| crystal | space group | case | theory | remark | result |
|---|---|---|---|---|---|
| gaseous Cr(CO)4(OH2) | - | name: aquatetracarbonylchromium | PBE0-D3(BJ)//ωB97X-D3(BJ) | not checked against measurements; the double hybrid and the other functionals disagree; a ground state's spin is unsure | adiabatic ionization energy 6.94 eV |
| amorphous In-Ga-Zn oxide (In:Ga:Zn = 1:2:1) | - | O atom (bonded to 1 Ga and 2 Zn; 2.74 Å from the defect) at interstitial H (charge -1; as H on metal; nearest metals Ga at 1.6 Å, In at 2.1 Å, Zn at 2.9 Å, Zn at 3.4 Å and Zn at 3.4 Å) | HSE06 on r2SCAN geometries | such values missed their lab check; a learned potential made the glass; usually not the lowest form at this charge; includes a lasting rearrangement of the glass | quadrupole coupling C_Q of ¹⁷O 6.16 MHz |
| Ge | - | carbon–hydrogen complex (C(Ge)–Hᵢ), at the measured lattice, charge 0, spin 1/2, about C3v symmetry, nucleus: Ge with 4 Ge at 2.44 to 2.45 Å, 5.98 Å from the atom with the most spin, mean of 3 alike | DD-PBE0 on HSE06 geometries | - | net spin on the atom (in its Voronoi cell) 0.023 electrons |
| gaseous MnCp(CO)2(OH2) | - | name: aquadicarbonyl(cyclopentadienyl)manganese | PBE0-D3(BJ)//ωB97X-D3(BJ) | not checked against measurements; the double hybrid and the other functionals disagree | adiabatic ionization energy 6.26 eV; adiabatic electron affinity (the anion is in loosely held pieces) 1.33 eV |
| otherwise H-covered Si(001)-2×1, with its top layer of Ge | - | reaction GeH2C4H9* → GeH3* + CH2C(CH3)2(g) (β-hydride elimination; the group's β H atom goes to the Ge atom that bore the alkyl) at the two atoms of one dimer (Ge-GeH2C4H9 and Ge-H), periodic cell with a 2.36 nm² cross section | r2SCAN+rVV10 | - | change in the cell's outward dipole (at the transition state, from the surface before the step) 0.49 e Å; Hirshfeld charge of the reacting Ge atom (at the transition state) 0.29 e; Hirshfeld charge of the reacting H atom (at the transition state) -0.02 e; change in the cell's outward dipole (after the step, with any gaseous product gone, from the surface before the step) -0.20 e Å |
| monoclinic HfO2 | P21/c | Si on Hf's site next to interstitial Cu, charge 0, spin 1/2, about C1 symmetry, nucleus: O with 3 Hf at 2.04 to 2.21 Å and 1 Cu at 2.22 Å, 2.22 Å from the atom with the most spin | DD-PBE0 on HSE06 geometries | - | isotropic ¹⁷O hyperfine coupling a -28.7 MHz; axial ¹⁷O hyperfine coupling b (A∥ = a + 2b) -4.26 MHz; quadrupole coupling eQVzz/h of ¹⁷O -0.52 MHz; net spin on the atom (in its Voronoi cell) 0.030 electrons |
| aqueous [Fe(C8H4O4)(H2O)4]⁺ | - | octahedral, sextet, ligand bound by 2 carboxyl O; ligand, in any protonation state: phthalate | B3LYP-D4/C-PCM with 12 explicit outer waters | - | mean bond length from Fe to the ligand's carboxyl O 1.965 Å; mean bond length from Fe to water 2.067 Å; number of hydrogen bonds donated to the outer waters 8; number of hydrogen bonds accepted from the outer waters 3 |
| OH-terminated α-cristobalite SiO₂(101) with 4.9 OH nm⁻² as single silanols | - | reaction La-O-H* + Sn(NMe2)4 → La-O-Sn(NMe2)3* + HNMe2 (next cycle's ligand exchange; following O-H* + LaCp3 → O-La(C5H5)2* + CpH and then O-La(C5H5)2* + H2O → O-La(C5H5)(OH)* + CpH and then O-La(C5H5)(OH)* + H2O → O-La(OH)2* + CpH; the grafted La is bonded to two O and two OH of the surface), periodic cell with a 1.63 nm² cross section | rev-vdW-DF2//r2SCAN+rVV10 | r2SCAN+rVV10 missed its lab check on barriers; the reference surface relaxed to a lower form; the starting fragment isn't quite the equation's | activation barrier (from the adsorbed state) 0.13 eV; transition-state energy (relative to the separated reactants) -1.62 eV; reverse barrier (from the adsorbed products) 0.38 eV; overall barrier (largest rise from any state to a later one, desorption included) 0.78 eV |
| substitutionally Ge-doped MgZnO₂ (Pmc21, 12.5% of Zn sites, 2.6×10²¹ cm⁻³) | - | ordered alloy, charge-neutral dopants repeated periodically, cell at the pristine-host r2SCAN lattice, dopant site symmetry m (Cs), spin-orbit omitted | LAK on r2SCAN geometries | not checked against measurements; the host is distorted throughout the cell; another form is close in energy, and other methods may prefer it | shift of the valence band edge on doping (aligned at the host's cores) -0.047 eV; spectral weight kept by the valence band edge 68 %; share of the valence band edge on Ge 0.1 % |
| Pca2₁ HfO₂ with 6.25% Nd on cation sites, compensated by vacancies on 1.56% of O sites | - | (001) film, 0% biaxial strain, Hf₃₀Nd₂O₆₃ SQS cell, homogeneous polarization switching via Pbcm with O crossing the cation planes | r2SCAN+rVV10 | - | mean travel of the anions relative to the cations 0.697 Å; effective charge of an anion over its travel -2.04 e |
| AlN | - | calcium–scandium complex (Ca(Al)–Sc(Al)), charge 0, spin 1/2, about C1 symmetry, nucleus: N with 4 Al at 1.86 to 1.90 Å, 2.79 Å from the atom with the most spin | r2SCAN on HSE06 geometries | in a test radical the isotropic part was over 25% off the all-electron value | isotropic ¹⁴N hyperfine coupling a 4.50 MHz; axial ¹⁴N hyperfine coupling b (A∥ = a + 2b) 3.42 MHz |
| clean (2×2)-reconstructed InAs(111)B surface | - | reaction Zn(CH3)2(g) → ZnCH3* + CH3* (dissociative adsorption) at two atoms of one trimer (bare As and bare As), 1.92 nm² slab cell | r2SCAN+rVV10 | not checked against measurements; other bonds change too | reaction energy (from the separated reactants to the product) -0.33 eV |
| cubic Y2O3 | Ia-3 | Ge on Y's site next to Si on Y's site, charge 0, C1 symmetry, local vibrational mode: the highest of 4, mainly a stretch of O-Si | HSE06 at r2SCAN's lattice | its lab check passed, but had no case like this | harmonic wavenumber 860 cm-1 |
| amorphous In-Zn oxide (In:Zn = 2:1) | - | O atom (bonded to 3 In and 1 Zn; 2.66 Å from the defect) at an O vacancy holding one H (charge +1; as H on metal; the missing O was bonded to 3 In; nearest metals In at 2.1 Å, In at 2.2 Å, In at 2.5 Å, Zn at 3.1 Å and Zn at 3.1 Å) | DFT-r2SCAN | not checked against measurements; a learned potential made the glass; without the cell's charged background, about 0.2 eV higher per unit of positive charge; with the core hole its sign may differ | initial-state O 1s binding-energy shift (relative to its element's mean in the defect-free film) 0.80 eV; initial-state O 1s binding-energy shift (relative to the same atom without the defect) 0.19 eV |
| the reaction Si3H8* → SiH3SiH2SiH2* + H* on Ru/Si-terminated CsCl-type RuSi(110) precovered with 12.3 O per nm² | - | 0.97 nm² cell | rev-vdW-DF2 | this method missed its lab check on clean surfaces' barriers; the surface itself rearranges; the layer rearranges into a lower form than its reference; an adsorbed state may be short-lived; it may split as it lands; the layer has a lower arrangement that the search missed; counts from the reactant's rearranged layer; the search may have missed a lower arrangement of the layer; may include a further rebuilding of the surface | activation barrier from the adsorbed reactant 0.71 eV |
| cubic O₃Sc₂ | No. 206 | magnesium–zirconium complex (Mg(Sc)–Zr(Sc)), ground-state configuration in each charge state | DFT-r2SCAN | the pair may not be bound; not checked against measurements | relaxation volume (charge -2, Fermi level at the valence band top) 5.5 Å³; relaxation volume (charge -2, Fermi level at the conduction band bottom) 2.8 Å³; slope of the formation energy with tensile biaxial strain in the (001) plane (charge -2, Fermi level at the valence band top, minimum over orientations) -71 meV/%; slope of the formation energy with tensile biaxial strain in the (001) plane (charge -2, Fermi level at the valence band top, maximum over orientations) -66 meV/%; slope of the formation energy with tensile strain under uniaxial stress along [110] (charge -2, Fermi level at the valence band top, minimum over orientations) -42 meV/%; slope of the formation energy with tensile strain under uniaxial stress along [110] (charge -2, Fermi level at the valence band top, maximum over orientations) -9 meV/% |
| V_O near the a-ZrO₂/a-SiO₂ interface | - | interface 2, depth 4.7 Å into a-ZrO₂, 2 zirconium neighbors | DFT-HSE06 | one site in one model | net spin moment (charge state 0) 0.00 μB; shortest distance across the vacancy, Zr-Zr (charge state 0) 3.89 Å |
| γ-InSe (R3m) with Cd on 3.12% of the In sites (5.3×10²⁰ cm⁻³) | - | bulk layered crystal, periodic array of neutral dopants, site beside 3 Se and 1 In (in its layer's lower half, along z), at the undoped r2SCAN+rVV10 lattice, site symmetry 3m, no spin-orbit coupling | r2SCAN on r2SCAN+rVV10 geometries | the same calculation in HSE06 missed its lab check; another form is close in energy, and other methods may prefer it | theoretical change in the band gap on doping (between the host-like band edges) -0.018 eV |
| CSi | No. 186 | Na interstitial at the (4,4) quadruple Shockley stacking fault on the (0001) plane, 4H polytype, Zhdanov stacking sequence running towards the silicon face, in the +1 charge state | HSE06 on r2SCAN geometries (VASP) | not checked against measurements; uncertain by about 0.01 eV from the potential step across the fault | segregation energy (on the lowest site near the fault's middle, negative if bound, from the side of the polar fault on which the guest's energy is lower) 0.126 eV |
| regular near-interface Ge-Ge bond in a nitrided-GeO₂/Ge(001) stack | - | 1.1 Å into the Ge from interface 2, total charge 0, reaction: among the atoms of Ge-Ge + NH3, a step that breaks Ge-N, Ge-Ge and N-H and forms Ge-H, Ge-H, Ge-O and Ge-N | HISS | one path at one site in one model; an end point may not be fully relaxed; not checked against measurements | energy of the final state relative to the neutral site alone and NH3 in the gas 1.71 eV |
| amorphous mixed oxide of indium, gallium and zinc in the atomic proportions 1:3:6 | - | O atom (bonded to 1 In, 1 Ga and 1 Zn; 3.93 Å from the defect) at interstitial H (charge -1; as H on metal; nearest metals In at 1.8 Å, Zn at 1.9 Å, Zn at 2.5 Å, Zn at 3.0 Å and Zn at 3.0 Å) | LAK on r2SCAN geometries | such values missed their lab check; a learned potential made the glass; usually not the lowest form at this charge | quadrupole coupling C_Q of ¹⁷O 3.49 MHz |
| ordered Hf₀.₅Zr₀.₅O₂ | No. 7 | tungsten–oxygen complex (W(Hf)–Oᵢ), polar orthorhombic phase, Hf and Zr in alternate (001) planes, charge -1, spin 1/2, about C1 symmetry, nucleus: Zr with 7 O at 2.05 to 2.28 Å, 3.48 Å from the atom with the most spin | PBEsol on HSE06 geometries | - | net spin on the atom (in its Voronoi cell) 0.017 electrons |
| monoclinic (P21/c) ZrO₂ with Y on 3.12% and Gd on 3.12% of cation sites and compensating vacancies on 1.56% of O sites | - | 0 GPa, Zr₃₀YGdO₆₃ quasirandom supercell, single configuration | DFT (LDA) | - | mean static permittivity (at fixed strain) 19.1; lowest principal static permittivity (at fixed strain) 16.1; middle principal static permittivity (at fixed strain) 19.7; highest principal static permittivity (at fixed strain) 21.5 |
| cleavage of the Ge–Ge bond in GeH₂(GeH₃)-GeH₃ (Ge cluster model) by HF in aqueous solution | - | with 6 extra water molecules treated explicitly, 1 mol L⁻¹ etchant, direct pathway involving no adduct | ωB97M-V/SMD//B3LYP-D4 | this method missed its lab check; ωB97M-V's barriers for Ge and SiGe are far above those from measured etch rates | Gibbs energy barrier at 25 °C (largest rise from the reactants or any minimum reached first) 154.5 kJ/mol; log10 of the Eyring rate per bond in s⁻¹ (25 °C, 1 mol/L of etchant) -14.3; log10 of the second-order Eyring rate constant per bond in L mol⁻¹ s⁻¹ (25 °C, dilute limit) -14.3 |
| reaction Mo((CH3)3CN)2(N(CH3)2)2* → Mo((CH3)3CN)2(CH3NCH2)(N(CH3)2)* + H* on Si-terminated tetragonal MoSi2(112) precovered with 4.8 Cl per nm² | - | simulation cell of 1.65 nm² in the surface plane | RPBE//rev-vdW-DF2 | the surface itself rearranges; the layer rearranges into a higher form than its reference, and a lower one may exist; any barrier to entering the layer is left out | energy of the transition state relative to the gas-phase reactant 5.65 eV |
| the aqueous cleavage of the Si-N bond of Si(OH)3-N(CH3)SiH3 (a cluster model of SiCN) by water (helped by H3PO4) | - | 3 further explicit waters, etchant at 1 mol/L, associative path | ωB97M-V/SMD//B3LYP-D4 | this method missed its lab check; the change with temperature is unreliable; another of the molecules may react from a side branch more easily; ωB97M-V's Si-N barriers are far below those from measured etch rates | Gibbs energy barrier at 80 °C (largest rise from the reactants or any minimum reached first) 43.4 kJ/mol; log10 of the Eyring rate per bond in s⁻¹ (80 °C, 1 mol/L of etchant) 6.5; Gibbs energy barrier at 160 °C (largest rise from the reactants or any minimum reached first) 60.6 kJ/mol; log10 of the Eyring rate per bond in s⁻¹ (160 °C, 1 mol/L of etchant) 5.7 |
| amorphous In-Ga oxide (In:Ga = 1:2) | - | O atom (neighbours In at 2.10 Å (which has 5 O), In at 2.15 Å (5 O), In at 2.16 Å (6 O); 2.56 Å from the defect) at interstitial H (charge -1; as H on metal; nearest metals In at 1.8 Å, Ga at 2.3 Å, Ga at 2.5 Å, In at 3.0 Å and In at 3.1 Å) | LAK ΔSCF on r2SCAN geometries | not checked against measurements; a learned potential made the glass; usually not the lowest form at this charge; without the cell's charged background, about 0.2 eV higher per unit of positive charge | core-level O 1s binding-energy shift (relative to its element's mean in the defect-free film) -1.23 eV |
| Al₃Os₂ | No. 139 | unsupported 1.27-nm-thick nanosheet with (101) faces, made, [010] transport at 300 K, 21-atomic-layer slab with two Al-terminated surfaces, each cleaved 0.59 Å above the underlying Al layer, from projections onto atom-centered spheres | DFT-r2SCAN | magnetic here, unlike the bulk, perhaps spuriously; functionals differ widely on its moments | share of the ballistic conductance (layer 1 from the top, Al) 0.9 %; share of the ballistic conductance (layer 2 from the top, Al) 1.7 %; share of the ballistic conductance (layer 3 from the top, Os) 14.1 %; share of the ballistic conductance (layer 4 from the top, Os) 7.9 %; share of the ballistic conductance (layer 5 from the top, Al) 0.9 %; share of the ballistic conductance (layer 6 from the top, Al) 0.5 % |
| (0001) face of beta-Si₃N₄ carrying 6.0 NH₂ sites and 6.0 NH sites per nm² | - | band of the C-H stretch of CH3 bonded to N (mixed with the symmetric C-H stretch of CH3 bonded to N; the lower in wavenumber of 2 such; one mode per cell) at the reacting site before the step N-Hf(NH2)(NMe2)2* + NH3 → N-Hf(NH2)2(NMe2)* + HNMe2 (earlier: Hf(NMe2)4 binds at N-H and loses NMe2 as HNMe2, then NH3 replaces the grafted group's NMe2 with NH2, releasing HNMe2), lateral cell size 1.5 nm² | rev-vdW-DF2 | such values missed their lab check in r2SCAN+rVV10 | harmonic wavenumber 2813 cm-1 |
| water attack on the Si-O linkage in the Si(OSiH₃)₃-OH cluster (a model of SiO₂), assisted by NH₄⁺, in aqueous solution | - | with 3 extra explicit water molecules and 1 M etchant, via an associative route other than the lowest route identified | LC-ωPBE-D3(BJ)/SMD//B3LYP-D4 | this method missed its lab check | Gibbs energy barrier at 25 °C (largest rise from the reactants or any minimum reached first) 93.7 kJ/mol |
| Rh(CO)/RhSi(011) (MnP-type, b < a < c setting, Si-terminated) with 2.5 Cl/nm² preadsorbed | - | simulation cell of 1.58 nm² in the surface plane | r2SCAN+rVV10//rev-vdW-DF2 | the same calculation in rev-vdW-DF2 missed its lab check on clean surfaces | formation energy (against Rh(s), CH4(g), H2O(g) and H2(g)) 1.45 eV; change in adsorption energy from the clean surface (positive if weaker) -0.09 eV |
| tetragonal (P42/nmc) Hf0.5Zr0.5O2 with La on 12.5% of the cation sites and compensating vacancies on 3.12% of the O sites | - | clamped to the polar phase's (111) plane at 0% biaxial strain, in its own lowest orientation, one quasi-random Hf14Zr14La4O62 cell | DFT-r2SCAN | the same calculation in r2SCAN+rVV10 missed its lab check; the tetragonal cell is distorted, and is tetragonal only on average | energy relative to the polar Pca21 film -25.7 meV per formula unit |